BaFCl (P4/nmm) by PBE0 → calculated E_g (direct) 7.551 eV
ordered Sn₀.₁Si₀.₄Ge₀.₅ (Cm, #8), uniaxial strain ∥ [001]: -3%, transverse dimensions constant by HSE06@PBE → calculated E_g (direct) 1.119 eV